A freestanding 0.62-nm-thick (110)-oriented thin film of CoSi (cobalt monosilicide) (P2₁3) (thickness 12 atomic layers, Si outermost on both faces, cuts 0.58 Å above the Co/Si layer beneath) was studied in RPBE on rescaled r²SCAN geometries (remark: this method missed its lab check on elements' work functions), where its work function equals 4.87 eV. O_i in a-In-Ga-O (In:Ga = 1:2) (local structure when q = 0: peroxide unit, one O bound to Ga/In at 1.83/2.26 Å, the other to In/In at 2.14/2.45 Å) was studied in r2SCAN (remark: a learned potential made the glass; not checked against measurements, and a related check on crystals missed; one site in one model; includes a lasting rearrangement of the glass), where its transition level above valence band (0/-2) equals 0.67 eV. CH₂NH₂_ads on cobalt (0001) was studied in RPBE//rev-vdW-DF2 (remark: the same calculation in rev-vdW-DF2 missed its lab check), where its formation energy (against CH4(g), NH3(g) and H2(g)) equals 1.62 eV. the reaction CH3C* → CH3* + C* on Ir(111) was studied in optB88-vdW//rev-vdW-DF2 (remark: the same calculation in rev-vdW-DF2 missed its lab check), where its activation barrier from the adsorbed reactant equals 1.84 eV. The etch step PF3(g) → F (on 2 Mg) + PF2 (on 2 Mg and 1 O) (PF3 breaking its P-F bond) on clean (100) facet of MgO (simulation cell of 1.41 nm²) was studied in HSE06-D3(BJ)//r²SCAN+rVV10, where its computed gap of the thin slab with its surface states (before the step) equals 4.86 eV, its highest occupied level of the slab (before the step, relative to vacuum) equals -6.12 eV and its lowest unoccupied level of the slab (before the step, relative to vacuum) equals -1.26 eV. Within HSE06-D3//r²SCAN+rVV10, AlMe2Cl adsorbed on fluorinated monoclinic ZrO2(001), with 7.5 bridging F per nm² (adsorbed without dissociation, 0.93/nm²) (remark: not checked against measurements) is found to have an adsorption energy (against half a free [AlMe2Cl]2 molecule) of -1.44 eV. Within rev-vdW-DF2, N(CH₃)₂ adlayer on the Al/Ni-terminated NiAl(110) surface (in-plane cell area 0.94 nm²) (remark: a forced packing, past saturation; may be far too high, as forms that rebuild the surface were set aside) is found to have a work function (8.5 per nm²) of 3.29 eV and a mean Bader charge per adsorbate (8.5 per nm²) of -0.76 e. Within ωB97M-V//r²SCAN+rVV10, Mo(CO)6 adsorbed on a full inhibitor layer of (dimethylamino)trimethylsilane (bound by SiMe3(NMe2) + H* → SiC3H9* + C2H7N; 2.8 per nm²), less one molecule per cell, on amorphous SiO₂ with 4.1 OH/nm² (A = 1.45 nm² per cell) (remark: not checked against measurements; one patch of a glass that a learned potential made; the slab has a lower form) is found to have a molecular adsorption energy (negative if bound) of -0.66 eV. Within r2SCAN, migration of the carbon interstitial in alpha-tungsten (path: the lowest for long-range travel) (remark: the same calculation in PBEsol missed its lab check) is found to have a lowest principal value of the saddle's elastic dipole less the ground state's orientation average (positive if it expands the crystal) of -8.0 eV, a middle principal value of the saddle's elastic dipole less the ground state's orientation average (positive if it expands the crystal) of 7.8 eV and a highest principal value of the saddle's elastic dipole less the ground state's orientation average (positive if it expands the crystal) of 7.8 eV. C₆H₆_ads on rhodium (211) was studied in RPBE//rev-vdW-DF2 (remark: the same calculation in rev-vdW-DF2 missed its lab check), where its adsorption energy (negative if bound) equals -0.98 eV and its formation energy (against CH4(g) and H2(g)) equals 6.02 eV. Within scalar-relativistic Hartree-Fock, a single gas-phase pair of neutral He and Cu atoms (energies in the center-of-mass system, classical scattering by the repulsive branch of the lowest state identified) (remark: not checked against measurements) is found to have a momentum-transfer cross section (at 100 eV) of 1.15 Å², a momentum-transfer cross section (at 300 eV) of 0.555 Å², a momentum-transfer cross section (at 1000 eV) of 0.224 Å² and a momentum-transfer cross section (at 3000 eV) of 0.0810 Å². 1/2[11̄0](110) slip in CdSe (cadmium selenide) (F4̄3m) was studied in LDA on r²SCAN geometries (remark: not checked against measurements), where its unstable stacking fault energy (also relaxed sideways) equals 614 mJ/m². Ga on Sc's site in cubic Sc2O3 (Ia-3) (on the 8a site with 6 O neighbours at a mean 2.12 Å, with the pure elements as reservoirs) was studied in HSE06 (remark: a lower state may be missing; a hybrid suits this metal reservoir poorly; not checked against measurements), where its formation energy with Fermi level in mid gap equals 4.95 eV, its most stable charge with Fermi level in mid gap equals 0.00 e, its formation energy with Fermi level at valence band top (charge 0) equals 4.95 eV and its formation energy with Fermi level at valence band top (charge -2) equals 15.62 eV. Sc-Nb co-doped m-ZrO₂ (P21/c), 3.12 cat% Sc and 3.12 cat% Nb (no applied stress, one SQS realization with cell contents Zr₃₀ScNbO₆₄) was studied in HSE06 on r²SCAN+rVV10 geometries (remark: not checked against measurements), where its highest filled level relative to the polar Pca21 phase's (aligned at the anions) equals 0.00 eV and its lowest empty level relative to the polar Pca21 phase's (aligned at the anions) equals -0.07 eV. one F atom replacing one O atom in a-InGaZnO₄ cooled at a rate of 270 K ps⁻¹ (O site originally coordinated by Ga (1.80 Å) and two In (2.16, 2.17 Å), EF at the CBM, referenced to ½F₂ and ½O₂) was studied in HSE06 (relaxed in HSE06) (remark: a learned potential made the glass; not checked against measurements; one site in one model), where its formation energy (charge +1) equals -0.35 eV and its formation energy (charge -1) equals 0.05 eV. the (415̄3) twin boundary in Mg-type Ru was studied in RPBE (remark: the same calculation in r2SCAN missed its lab check), where its grain boundary energy equals 2.004 J/m².